First-principles data

We ran r2SCAN+U+rVV10 on Hg3VO2F6 [C2/m] and found that its μ_0M_s is 0.069 T.

When Ag3RhCl2F6 [C2/m] is calculated with r2SCAN meta-GGA, the μ_0M_s is 0.097 T and the DOS spin polarization at EF is -48 %.

When Ba6Bi3O [Cmc21] is calculated with r2SCAN+rVV10, the μ_0M_s is 0.021 T and the DOS spin polarization at EF is 66 %.

When Ba5Sr4 [I4/mmm] is calculated with r2SCAN meta-GGA, the μ_0M_s is 0.006 T and the DOS spin polarization at EF is 29 %.

We ran r2SCAN meta-GGA on Ni3Pt [Imm2] and found that its μ_0M_s is 0.65 T and its DOS spin polarization at EF is -69 %. In the lab, Ni0.75Pt0.25 (alloy) shows a saturation moment per atom of 0.44 μB.

We ran r2SCAN meta-GGA on MnAg2Zn4 [Cmmm] and found that its μ_0M_s is 0.42 T and its DOS spin polarization at EF is -20 %.

When Ac3NpO7 [Cmcm] is calculated with r2SCAN meta-GGA, the μ_0M_s is 0.12 T.

When FePd5Au2 [I4/mmm] is calculated with r2SCAN meta-GGA, the μ_0M_s is 0.44 T and the DOS spin polarization at EF is -55 %.

When NiFe2Ti3(PO4)6 [P1] is calculated with r2SCAN+U, the μ_0M_s is 0.16 T.

When CrRhSnO6 [P42nm] is calculated with r2SCAN+U, the μ_0M_s is 0.12 T and the DOS spin polarization at EF is 100 %.

When Rb4NaF6 [R-3c] is calculated with r2SCAN meta-GGA, the μ_0M_s is 0.054 T and the DOS spin polarization at EF is -100 %.

We ran r2SCAN meta-GGA on Cs3Rb2IrO6 [C2/m] and found that its μ_0M_s is 0.095 T and its DOS spin polarization at EF is 100 %.